DFT results

compound	space group	case	functional	remark	result
Mg₂VCO₂	#139	-	r2SCAN, from the optical spectrum	-	free-carrier plasma energy 2.86 eV
YScTe₆	#38	-	r2SCAN+rVV10	-	intermediate-to-maximum principal plasma frequency ratio 0.96; integrated solar absorptance A_sol of an optically flat surface 42 %; visible light transmission (VLT) at 10 nm film thickness 50 %; plasmonic quality factor −ε_1/ε_2 at 1064 nm 2.25; 1064 nm reflectivity 69 %; reflectance contrast between polarisations at 1064 nm 64 points
InSe2	C2/m	-	ensemble Monte Carlo (on r2SCAN's valleys corrected by HSE06)	with imaginary phonons left out	mean electron velocity over the first 50 nm of travel (E = 20 kV/cm) 0.89 10⁷ cm/s; electron drift velocity at 20 kV/cm 0.99 10⁷ cm/s
Pt₂ZrO₄	#88	temperature: 300, grain: 50	Boltzmann equation in PET-MAD, on a structure that the potential relaxed and DFT didn't	-	mean lattice thermal conductivity κ_L at room temperature (BTE, machine learning potential) 14.58 W/m-K; phonon thermal conductivity in the direction of highest conductivity at room temperature from Boltzmann transport calculations with an ML potential 15.95 W/m-K; MLIP-BTE phonon thermal conductivity at room temperature, minimised over all directions 11.82 W/m-K; max-to-min anisotropy ratio of the phonon thermal conductivity at room temperature from BTE calculations with a machine-learned force field 1.35; κ_L,avg (300 K, isotopically pure, BTE, MLIP) 14.70 W/m-K; mean relative phonon linewidth at room temperature (BTE, machine-learning potential) 1.05 %
TiRu₄BeSi₂	#141	(102)-oriented surface	DFT (r2SCAN)	-	work function 4.7 eV
ZnTe₂	#205	(210)-oriented surface	r2SCAN+rVV10	-	specific surface energy 0.4 J m⁻²
Na4BeN2	R-3m	-	hybrid DFT (HSE06)	-	calculated E_g^dir 1.34 eV
Mo4Zn5Ga5	Cmmm	spin-orbit: if heavy	isotropic Eliashberg theory in r2SCAN	-	isotropic Migdal–Eliashberg critical temperature 1.1 K
Pt₂TeSe₂	#166	spin-orbit: if heavy	the Boltzmann equation for a metal (r2SCAN, scaled by Ziman's formula, with PBEsol's spin-orbit correction)	-	phonon-limited resistivity at 77 K from the Ziman formula (r2SCAN, including any spin-orbit correction) 10.01 μΩ-cm
NaNO	P21/c	-	hybrid DFT (HSE06)	-	calculated band gap 4.9 eV
ordered K₂BaYSe₃I₀.₅Br₀.₅	#6	gap: G0W0, wavelength: 193, period: 100, width: 30, height: 150	Meep, on r2SCAN with the gap of G0W0 from r2SCAN	-	wire-grid polarizer extinction ratio at 193 nm 33.2 dB; transmission of the wire grid at 193 nm 28 %
LiLuF₄	#14	-	DFT (r2SCAN)	-	E_f -3.9 eV per atom
Zn2NiSeO6	C2/c	-	r2SCAN+U	-	E_f -1.2 eV per atom
BaLa₂TiO₆	#7	-	MPB, on r2SCAN with the gap of HSE06	-	shortest wavelength with anomalous dispersion in a waveguide 613 nm
CaLaZnNbN₄	#82	-	hybrid DFT (HSE06)	-	calculated band gap 3.2 eV
ThSb₂O₇	#74	wavelength: 248, thickness: 2000, diameter: 80, bias: 5, gap: HSE06, bands: semilocal	a photodiode's simulation (drift-diffusion, with HSE06's gap and AMSET on r2SCAN's bands)	-	photodetector bandwidth 3.09 GHz; quantum efficiency under 248 nm illumination 100 %; η × f_3dB 3.09 GHz; saturation photocurrent density 357.3 A/cm²
CdTe₂	#205	temperature: 300	r2SCAN+rVV10	-	r2SCAN-BTE phonon thermal conductivity at room temperature, maximised over all directions 0.78 W/m-K; average lattice thermal conductivity κ_L at room temperature without isotope scattering (Boltzmann transport equation, r2SCAN) 0.79 W/m-K; four-phonon contribution to the total scattering rate of heat-carrying phonons at room temperature (BTE, r2SCAN) 13.1 %; thermal-conductivity-weighted median phonon mean free path at room temperature from r2SCAN BTE calculations 16.7 nm; r2SCAN phonon thermal conductivity in the a direction at room temperature from Boltzmann transport theory 0.78 W/m-K; lattice thermal conductivity along the b axis at room temperature (BTE, r2SCAN) 0.78 W/m-K
MgPdAs	I4/mmm	-	anisotropic Eliashberg theory in r2SCAN	-	r2SCAN superconducting critical temperature from the anisotropic Eliashberg equations 0.0 K
KCaVO₄	#9	-	hybrid DFT (HSE06)	-	calculated band gap 5.7 eV
HgAl2Te4	I-4	-	r2SCAN+rVV10	-	E_f -0.5 eV per atom
In₄S₃	#58	-	DFT (r2SCAN)	-	ρ_calc 5.05 g/cm^3; formation energy ΔE_cp relative to the most competing phases 17 meV/atom; cohesive energy 3.23 eV per atom
BOF	#62	(011)-oriented surface	DFT (r2SCAN)	-	ionisation energy 9.3 eV
CmO₂	#225	-	DFT (r2SCAN)	-	E_f -3.0 eV per atom
Li₄W₃O₈	#160	-	DFT (PBEsol)	-	volume 9 Å^3/atom